{"compound": "monoclinic HfO2(001) hydroxylated to 7.6 bridged OH groups/nm²", "system": "F atom (in ClF2; bonded to Cl) of reacted ClF3 (split into ClF2 (on Hf and O) and F (on Hf)), coverage 0.95 per nm²", "method": "HSE06 ΔSCF on r2SCAN+rVV10 geometries", "remark": "its lab check passed, but had no case like this; other products may be lower; less sure, as electrons probably drifted into a level that the hole pulls down", "BE(F 1s) relative to E_vac of the surface prior to adsorption (single-line experimental calibration) [eV]": 691.45}